Calculated properties

crystal & symmetry & case & theory & remark & result \\
\hline
Al2Ga2N3Sb & No. 6 & biaxial ε∥ = -2.25%, (001) plane & PBEsol+D3 & - & DOS within ~0.2 eV of EF 0.086 states/eV per atom \\
As2CuGaRb & No. 115 & at a pressure of 8 GPa & DFT-PBE & doubtful & DOS within ~0.2 eV of EF 0.200 states/eV per atom \\
HNi & No. 225 & - & DFT-PBE & doubtful & DOS within ~0.2 eV of EF 0.419 states/eV per atom \\
BiBrFe & No. 31 & - & DFT-PBEsol & - & DOS within ~0.2 eV of EF 0.720 states/eV per atom; spin polarisation near the Fermi level -48.49 %; max. atomic spin moment ms 2.240 Bohr magnetons \\